Simulation summary

Sc2NbGaC (#123) by PBEsol (remark: without LO-TO splitting) → highest-frequency Γ mode without LO–TO splitting 655 1/cm
Rb2HgTe (#225) by PBEsol → elastic constant C44 12.46 GPa, VRH Poisson's ratio 0.257, polycrystalline P-wave velocity 2.245 km/s, transverse wave speed cT in a polycrystalline solid 1.284 km/s, θD from the mean sound velocity 126.5 K